Computed values

We ran HSE06 on AgInSe$_2$O$_8$ in No. 12 and found that its calculated smallest direct gap is 3.106 eV.
When AlP in No. 136 (under biaxial strain of +0.5% in the (100) plane) is calculated with PBEsol, the calculated smallest direct gap is 1.658 eV. In the lab, unstrained AlP (phase not stated) shows a smallest direct gap of 3.62 eV (77 K).
We ran r2SCAN on ordered Mg$_{0.75}$Zn$_{0.25}$S$_{0.25}$Te$_{0.75}$ in No. 160 and found that its calculated smallest direct gap is 2.127 eV.
We ran r2SCAN on ScSF in No. 129 and found that its calculated smallest direct gap is 1.104 eV.